LDA gives rhombohedral arsenic ((0001) biaxial strain, ε = +1.2%) a strain-induced change in total energy of 3.071 meV/atom and a mean in-plane normal stress in the tension-positive convention of 2.037 GPa.
PBEsol gives trigonal C₆Hf₂Si₃W (P3m1) a formation enthalpy of 0.05 eV atom⁻¹.
PET-OMat-S (machine-learned potential) gives tetragonal GeIr₄La₂Si₃ (P4̄m2) ((001) biaxial strain, ε = -1.2%) a strain-induced change in total energy of 3.902 meV/atom and a mean in-plane normal stress in the tension-positive convention of -2.904 GPa.
r²SCAN gives monoclinic Ni₄Pd₃Pt (Cm) (FM ordering) (remark: doubtful: it includes the strain energy of another functional's geometry) a formation enthalpy of -0.02 eV atom⁻¹.